Calculated properties

surface reaction AlH(CH$_{3}$)$_{2}$* → Al(CH$_{3}$)$_{2}$* + H* over θ-CuAl$_{2}$(101) (Al/Cu termination) by harmonic transition-state theory on RPBE//rev-vdW-DF2 (remark: it probably has a faster way to split) → log10 of the forward rate constant in s⁻¹ (200 °C) 12.5, log10 of the forward rate constant in s⁻¹ (300 °C) 12.7, log10 of the forward rate constant in s⁻¹ (400 °C) 12.9, log10 of the backward rate constant in s⁻¹ (300 °C, per site at unit coverages) 10.5, log10 of the reaction probability per collision from the gas (300 °C) 0.0
Ru–ring bond cleavage in Ru(cyclo[CH$_{2}$CHCHCHCHCH])(CO)$_{3}$* yielding Ru(CO)$_{3}$* and cyclo[CH$_{2}$CHCHCHCHCH]* on an Al/Ru-terminated RuAl(110) slab by harmonic transition-state theory on rev-vdW-DF2 (remark: this method missed its lab check on barriers; a ligand is bound by another atom than usual; an earlier saddle may be higher) → log10 of the forward rate constant in s⁻¹ (200 °C) 10.5, log10 of the forward rate constant in s⁻¹ (300 °C) 11.1, log10 of the forward rate constant in s⁻¹ (400 °C) 11.5
surface reaction CH$_{3}$N(CH$_{2}$)CH$_{2}$CH$_{2}$N_ads → CH$_{2}$N(CH$_{2}$)CH$_{2}$CH$_{2}$N_ads + H_ads on CoSi$_{2}$(110), Co/Si termination by harmonic transition-state theory on optB88-vdW//rev-vdW-DF2 (remark: the same calculation in rev-vdW-DF2 missed its lab check on barriers) → log10 of the forward rate constant in s⁻¹ (200 °C) 2.0, log10 of the forward rate constant in s⁻¹ (300 °C) 3.9, log10 of the forward rate constant in s⁻¹ (400 °C) 5.2, log10 of the backward rate constant in s⁻¹ (300 °C, per site at unit coverages) 6.5
CH$_{3}$CH$_{2}$OH* dissociation to CH$_{3}$CH$_{2}$O* + H* on N(CH$_{3}$)$_{2}$/Mo(110) with 4.5 N(CH$_{3}$)$_{2}$ species/nm², 1.12 nm² of surface per periodic cell by harmonic transition-state theory on optB88-vdW//rev-vdW-DF2 (remark: the same calculation in rev-vdW-DF2 missed its lab check on clean surfaces' barriers; the layer rearranges into a higher form than its reference, and a lower one may exist) → log10 of the forward rate constant in s⁻¹ (200 °C) 10.6, log10 of the forward rate constant in s⁻¹ (300 °C) 10.8, log10 of the forward rate constant in s⁻¹ (400 °C) 11.0, log10 of the backward rate constant in s⁻¹ (300 °C, per site at unit coverages) -1.8
dissociation of adsorbed Rh(CH$_{2}$CHCH$_{2}$)(CO)$_{2}$ into adsorbed Rh(CH$_{2}$CHCH)(CO)$_{2}$ and adsorbed H on the Si-terminated (011) surface of MnP-type RhSi (b < a < c setting) precovered with 7.6 Cl per nm², 1.58 nm² of surface per periodic cell by harmonic transition-state theory on optB88-vdW//rev-vdW-DF2 (remark: the same calculation in rev-vdW-DF2 missed its lab check on clean surfaces' barriers; the layer rearranges into a higher form than its reference, and a lower one may exist; the barrier may be too low, as DFT didn't follow the whole path; may be too fast, as any rise to the separated fragments isn't counted) → log10 of the forward rate constant in s⁻¹ (200 °C) 4.4, log10 of the forward rate constant in s⁻¹ (300 °C) 6.1, log10 of the forward rate constant in s⁻¹ (400 °C) 7.3, log10 of the reaction probability per collision from the gas (300 °C, if the layer doesn't block it) -5.8
reaction Ru(acac)2(CO)2* + O* → Ru(acac)2(CO)* + CO2* on Ru(10-15), acac: acetylacetonate by harmonic transition-state theory on optB88-vdW//rev-vdW-DF2 (remark: the same calculation in rev-vdW-DF2 missed its lab check on barriers; a lower path, on which other bonds change too, may exist; the barrier may be far too high, as the path may not begin at the reactant's lowest pose; only an estimate, as no saddle converged) → log10 of the forward rate constant in s⁻¹ (200 °C, per site at unit coverages) -5.0, log10 of the forward rate constant in s⁻¹ (300 °C, per site at unit coverages) -1.9, log10 of the forward rate constant in s⁻¹ (400 °C, per site at unit coverages) 0.3, log10 of the backward rate constant in s⁻¹ (300 °C, per site at unit coverages) -14.2
reaction SiI* → I* + Si* on Si/Ti-terminated Ti5Si3(0001) by harmonic transition-state theory on RPBE//rev-vdW-DF2 (remark: the program warned about an electronic state; the saddle is mainly another motion than the bond's breaking) → log10 of the forward rate constant in s⁻¹ (200 °C) 5.8, log10 of the forward rate constant in s⁻¹ (300 °C) 6.9, log10 of the forward rate constant in s⁻¹ (400 °C) 7.7, log10 of the backward rate constant in s⁻¹ (300 °C, per site at unit coverages) -3.0
the reaction SiHI2* → SiI2* + H* on Si-terminated Mo3Si(110) precovered with 14.8 N per nm², 1.35 nm² cell by harmonic transition-state theory on rev-vdW-DF2 (remark: this method missed its lab check on clean surfaces' barriers; the surface itself rearranges; the layer rearranges into a lower form than its reference; the layer has a lower arrangement that the search missed; counts from the reactant's rearranged layer; the top may be too high, as its layer is in a higher form than the reactant's; may include a further rebuilding of the surface) → log10 of the forward rate constant in s⁻¹ (200 °C) 7.3, log10 of the forward rate constant in s⁻¹ (300 °C) 8.2, log10 of the forward rate constant in s⁻¹ (400 °C) 8.9
reaction NiCp2* → Ni(Cp)* + (Cp)* on Ni/Si-terminated NiSi(111) precovered with 5.2 CH3 per nm², 1.54 nm² of surface per periodic cell by harmonic transition-state theory on RPBE//rev-vdW-DF2 (remark: a lower path, on which other bonds change too, may exist; DFT didn't follow the whole path; the saddle is mainly another motion than the bond's breaking; may be too fast, as any rise to the separated fragments isn't counted; the reactant is unbound in this method, so this means little) → log10 of the forward rate constant in s⁻¹ (200 °C) -14.1, log10 of the forward rate constant in s⁻¹ (300 °C) -9.4, log10 of the forward rate constant in s⁻¹ (400 °C) -6.1
surface reaction CHCHCCH(O)CH$_{2}$CH$_{2}$CCH(ads) + O(ads) → CHCHCCH(O)CH$_{2}$CH$_{2}$CC(ads) + OH(ads) on Rh(100) by harmonic transition-state theory on rev-vdW-DF2 (remark: this method missed its lab check on barriers) → log10 of the forward rate constant in s⁻¹ (200 °C, per site at unit coverages) 0.7, log10 of the forward rate constant in s⁻¹ (300 °C, per site at unit coverages) 2.8, log10 of the forward rate constant in s⁻¹ (400 °C, per site at unit coverages) 4.3, log10 of the backward rate constant in s⁻¹ (300 °C, per site at unit coverages) 2.2
reaction AlH3(N(CH3)3)* → AlH2(N(CH3)3)* + H* on Al-terminated Al3Ta(110) precovered with 3.6 N(CH3)2 per nm², 1.4 nm² of surface per periodic cell by harmonic transition-state theory on rev-vdW-DF2 (remark: this method missed its lab check on clean surfaces' barriers; an adsorbed state may be short-lived; the layer rearranges into a higher form than its reference, and a lower one may exist; only an estimate, as no saddle converged; may be too fast, as any rise to the separated fragments isn't counted) → log10 of the forward rate constant in s⁻¹ (200 °C) 10.9, log10 of the forward rate constant in s⁻¹ (300 °C) 10.7, log10 of the forward rate constant in s⁻¹ (400 °C) 10.5
the reaction Ir(cod)(Cp)* + O* → Ir(cyclo[CCH2CH2CHCHCH2CH2CH])(Cp)* + OH* on Ir(111) precovered with 7.4 O per nm², 1.61 nm² cell, cod: 1,5-cyclooctadiene by harmonic transition-state theory on optB88-vdW//rev-vdW-DF2 (remark: the same calculation in rev-vdW-DF2 missed its lab check on clean surfaces' barriers; the barrier may be too high, as the path starts above the reactants' lowest state; may be too fast, as any rise to the separated fragments isn't counted) → log10 of the forward rate constant in s⁻¹ (200 °C, per site at unit coverages) -0.3, log10 of the forward rate constant in s⁻¹ (300 °C, per site at unit coverages) 2.2, log10 of the forward rate constant in s⁻¹ (400 °C, per site at unit coverages) 4.0